Computed values

| Compound | Symmetry | System | Method | Remark | Surface energy per unit area [J m-2] | experimental value |
|---|---|---|---|---|---|---|
| TiO2-II | Pbcn | (010) surface, 8.1 Å film | rigid-ion Morse (force field) | - | 1.44 | TiO2 (rutile, P42/mnm): mean surface energy = 2.2 J/m² (anhydrous surface) |
| CuW | P4/mmm, tetragonal | (110) surface plane, film thickness 14.9 Å | PW91 | doubtful: it includes the strain energy of another functional's geometry | 2.45 | - |
| BaSi | Cmcm | (100) surface, 9.9 Å film | DFT (PBE) | doubtful: it includes the strain energy of another functional's geometry | 0.75 | - |
| Cu$_2$As | P4/nmm, tetragonal | (100) surface plane, film thickness 9.4 Å | r²SCAN+rVV10 | doubtful: it includes the strain energy of another functional's geometry | 1.10 | - |
| HgTe | F-43m, cubic | (110) surface plane, film thickness 11.8 Å | DFT (PBE) | - | 0.13 | - |
| L12-ordered PtFe$_3$ | - | (111) surface plane, film thickness 4.3 Å | r2SCAN meta-GGA | doubtful: it includes the strain energy of another functional's geometry | 2.00 | - |
| TaMoGe2Si2 | C2/m | (100) surface, 8.1 Å film | DFT (PBE) | doubtful: it includes the strain energy of another functional's geometry | 1.66 | - |
| Ni3Al4 | C2/m | (001) surface, 9.1 Å film | SevenNet-l3i5 (machine-learned potential) | - | 1.54 | - |